DFT results

DFT (LDA) gives a freestanding sheet of Janus PtSSe (2 layers) (remark: doubtful) an ionization potential of 5.9 eV. HSE06@PBE gives a freestanding sheet of Al4In2Se3Te3 (remark: doubtful) an ionization potential of 5.8 eV. DFT-PBEsol predicts that a freestanding sheet of O6Pb2SSe (remark: doubtful) has an ionization potential of 5.9 eV. DFT-r2SCAN predicts that the (100) surface of InAl2SbAs2 [Imm2] (10.5 Å film) has an ionization potential of 5.1 eV.